Computed values

the reaction SiHCl* → SiH* + Cl* on Si-terminated IrSi(011) (axes b < a < c)
functional: harmonic transition-state theory on r2SCAN+rVV10//rev-vdW-DF2
remark: the same calculation in rev-vdW-DF2 missed its lab check on barriers; no saddle, as the path falls straight to the products
log10(k1/s⁻¹), forward step, T = 200 °C: 9.8
log10(k1/s⁻¹), forward step, T = 300 °C: 10.3
log10(k1/s⁻¹), forward step, T = 400 °C: 10.6
log10 of the reverse rate coefficient in s⁻¹ per surface site at 300 °C, for unit coverages of the reacting species: 9.8

reaction AlH2(Cp)* → AlH(Cp)* + H* on Al-terminated γ-TiAl(110)
functional: harmonic transition-state theory on r2SCAN+rVV10//rev-vdW-DF2
remark: the same calculation in rev-vdW-DF2 missed its lab check on barriers; a bond is so stretched that an adsorbate may be little more than its pieces; the saddle has no imaginary mode on a rigid slab; the path may not begin at the reactant's pose; the slab's lower magnetic state isn't used
log10(k1/s⁻¹), forward step, T = 200 °C: 10.5
log10(k1/s⁻¹), forward step, T = 300 °C: 10.9
log10(k1/s⁻¹), forward step, T = 400 °C: 11.2

elementary step AlH2(N(CH3)3)* → AlH(N(CH3)3)* + H* over the Co(0001) slab
functional: harmonic transition-state theory on rev-vdW-DF2
remark: this method missed its lab check on barriers
log10(k1/s⁻¹), forward step, T = 200 °C: 13.0
log10(k1/s⁻¹), forward step, T = 300 °C: 13.1
log10(k1/s⁻¹), forward step, T = 400 °C: 13.1
log10 of the reverse rate coefficient in s⁻¹ per surface site at 300 °C, for unit coverages of the reacting species: 11.9

bond-breaking step that turns adsorbed AlH(CH3)2Cl into adsorbed AlH(CH3)2 plus chlorine adatom on Al/Co-terminated CoAl(110)
functional: harmonic transition-state theory on optB88-vdW//rev-vdW-DF2
remark: the same calculation in rev-vdW-DF2 missed its lab check on barriers; no saddle, as the path falls straight to the products; further bonds break past the saddle
log10(k1/s⁻¹), forward step, T = 200 °C: 12.9
log10(k1/s⁻¹), forward step, T = 300 °C: 12.8
log10(k1/s⁻¹), forward step, T = 400 °C: 12.7
log10 of the reverse rate coefficient in s⁻¹ per surface site at 300 °C, for unit coverages of the reacting species: 8.6

reaction MoCl5* + Al* → MoCl4* + AlCl* on the Mo(110) surface
functional: harmonic transition-state theory on optB88-vdW//rev-vdW-DF2
remark: the same calculation in rev-vdW-DF2 missed its lab check on barriers; close to its periodic image, so may depend on the cell's size; only an estimate, as no saddle converged; further bonds break past the saddle
lg(kf/s⁻¹) at 200 °C, site-normalised, unit coverages: 8.9
lg(kf/s⁻¹) at 300 °C, site-normalised, unit coverages: 9.6
lg(kf/s⁻¹) at 400 °C, site-normalised, unit coverages: 10.0
log10 of the reverse rate coefficient in s⁻¹ per surface site at 300 °C, for unit coverages of the reacting species: -1.0

surface reaction ZnF(ads) → Zn(ads) + F(ads) on Ir(111)
functional: harmonic transition-state theory on RPBE//rev-vdW-DF2
log10(k1/s⁻¹), forward step, T = 200 °C: 0.5
log10(k1/s⁻¹), forward step, T = 300 °C: 2.4
log10(k1/s⁻¹), forward step, T = 400 °C: 3.7
log10 of the reverse rate coefficient in s⁻¹ per surface site at 300 °C, for unit coverages of the reacting species: 11.9

Al(Me-amd)(C2H5)* → Al(C2H5)* + Me-amd* on Al/Sc-terminated Al3Sc(111), Me-amd: N,N'-dimethylacetamidinate
functional: harmonic transition-state theory on rev-vdW-DF2
remark: this method missed its lab check on barriers; DFT didn't follow the whole path
log10(k1/s⁻¹), forward step, T = 200 °C: 8.5
log10(k1/s⁻¹), forward step, T = 300 °C: 9.1
log10(k1/s⁻¹), forward step, T = 400 °C: 9.6
log10 of the reverse rate coefficient in s⁻¹ per surface site at 300 °C, for unit coverages of the reacting species: 10.0

reaction Rh(CH2CHCH2)2* + O* → Rh(CH2CHCH2)* + CH2CH(CH2)O* on the Rh(211) surface
functional: harmonic transition-state theory on RPBE//rev-vdW-DF2
remark: the path may rise further; a much lower path may exist; only an estimate, as no saddle converged
lg(kf/s⁻¹) at 200 °C, site-normalised, unit coverages: -15.9
lg(kf/s⁻¹) at 300 °C, site-normalised, unit coverages: -10.9
lg(kf/s⁻¹) at 400 °C, site-normalised, unit coverages: -7.3
log10 of the reverse rate coefficient in s⁻¹ per surface site at 300 °C, for unit coverages of the reacting species: -2.3

reaction WH2Cp2* → WHCp2* + H* on W(110)
functional: harmonic transition-state theory on RPBE//rev-vdW-DF2
remark: the barrier may be far too high, as the path may not begin at the reactant's lowest pose; it probably has a faster way to split
log10(k1/s⁻¹), forward step, T = 200 °C: 9.1
log10(k1/s⁻¹), forward step, T = 300 °C: 9.8
log10(k1/s⁻¹), forward step, T = 400 °C: 10.4
log10 of the reverse rate coefficient in s⁻¹ per surface site at 300 °C, for unit coverages of the reacting species: 7.0
log10 of the reactive sticking coefficient at 300 °C: 0.0

the reaction IrCp(CO)2* → Ir(cyclo[CCHCHCHCH])(CO)2* + H* on Al/Ir-terminated IrAl(110)
functional: harmonic transition-state theory on rev-vdW-DF2
remark: this method missed its lab check on barriers
log10(k1/s⁻¹), forward step, T = 200 °C: 6.7
log10(k1/s⁻¹), forward step, T = 300 °C: 7.7
log10(k1/s⁻¹), forward step, T = 400 °C: 8.4
log10 of the reverse rate coefficient in s⁻¹ per surface site at 300 °C, for unit coverages of the reacting species: 3.2
log10 of the reactive sticking coefficient at 300 °C: 0.0

elementary step SiClCH3* → SiCH3* + Cl* on the Si-terminated (011) surface of PtSi (axes b < a < c)
functional: harmonic transition-state theory on optB88-vdW//rev-vdW-DF2
remark: the same calculation in rev-vdW-DF2 missed its lab check on barriers
log10(k1/s⁻¹), forward step, T = 200 °C: 8.6
log10(k1/s⁻¹), forward step, T = 300 °C: 9.3
log10(k1/s⁻¹), forward step, T = 400 °C: 9.8
log10 of the reverse rate coefficient in s⁻¹ per surface site at 300 °C, for unit coverages of the reacting species: 5.8

*CH2C(O)CHCC → *CCCHCO + *CH2 on the Si-terminated (111) facet of CoSi2
functional: harmonic transition-state theory on optB88-vdW//rev-vdW-DF2
remark: the same calculation in rev-vdW-DF2 missed its lab check on barriers
log10(k1/s⁻¹), forward step, T = 200 °C: -0.6
log10(k1/s⁻¹), forward step, T = 300 °C: 1.8
log10(k1/s⁻¹), forward step, T = 400 °C: 3.6
log10 of the reverse rate coefficient in s⁻¹ per surface site at 300 °C, for unit coverages of the reacting species: 7.4

SiH2N(C(CH3)(NCH3))(CH3)* → Me-amd* + SiH2* on the Cu(111) surface, Me-amd: N,N'-dimethylacetamidinate
functional: harmonic transition-state theory on rev-vdW-DF2
remark: this method missed its lab check on barriers
log10(k1/s⁻¹), forward step, T = 200 °C: 4.8
log10(k1/s⁻¹), forward step, T = 300 °C: 6.1
log10(k1/s⁻¹), forward step, T = 400 °C: 7.0
log10 of the reverse rate coefficient in s⁻¹ per surface site at 300 °C, for unit coverages of the reacting species: 10.5

the reaction N2H4* → 2 NH2* on N/Ti-terminated TiN(100)
functional: harmonic transition-state theory on RPBE//rev-vdW-DF2
log10(k1/s⁻¹), forward step, T = 200 °C: 10.0
log10(k1/s⁻¹), forward step, T = 300 °C: 10.6
log10(k1/s⁻¹), forward step, T = 400 °C: 11.0
log10 of the reverse rate coefficient in s⁻¹ per surface site at 300 °C, for unit coverages of the reacting species: -7.8
log10 of the reactive sticking coefficient at 300 °C: -4.7

reaction SiH2SiH2* → 2 SiH2* on Si-terminated tetragonal WSi2(112)
functional: harmonic transition-state theory on rev-vdW-DF2
remark: this method missed its lab check on barriers
log10(k1/s⁻¹), forward step, T = 200 °C: 4.2
log10(k1/s⁻¹), forward step, T = 300 °C: 5.7
log10(k1/s⁻¹), forward step, T = 400 °C: 6.8
log10 of the reverse rate coefficient in s⁻¹ per surface site at 300 °C, for unit coverages of the reacting species: 4.5

SiH3Cl* → SiH2Cl* + H* on Si-terminated TiSi(210) (b < c < a)
functional: harmonic transition-state theory on RPBE//rev-vdW-DF2
log10(k1/s⁻¹), forward step, T = 200 °C: 12.4
log10(k1/s⁻¹), forward step, T = 300 °C: 12.6
log10(k1/s⁻¹), forward step, T = 400 °C: 12.8
log10 of the reverse rate coefficient in s⁻¹ per surface site at 300 °C, for unit coverages of the reacting species: 12.3
log10 of the reactive sticking coefficient at 300 °C: -0.4